Simulation summary

| Compound | Symmetry | Theory | Computed band gap [eV] |
|---|---|---|---|
| NiMgO₂ | P4/mmm | GW (G0W0 from r2SCAN) | 4.11 |
| C15H18N2O3 | P-1 | DFT-HSE06 | 2.85 |
| bismuth zinc titanate (Bi₂ZnTiO₆) | Cm | r2SCAN+rVV10 | 1.54 |
| VRb₃Cl₆ | C2/c | r2SCAN+U+rVV10 | 1.57 |